Si(100)-(2×1), with one F on each dimer atom, one impact of a neutral 25 eV Ne atom, incident along the normal, on a line that passes 1.31 Å from Si 2.5 Å below the top and 0.63 Å from Si 3.9 Å below the top, slab at 0 K, at the moment of the greatest force on the projectile by r²SCAN (remark: not checked against measurements; one trajectory, not a mean) → potential energy (relative to the slab at rest and the projectile far away) 14.20 eV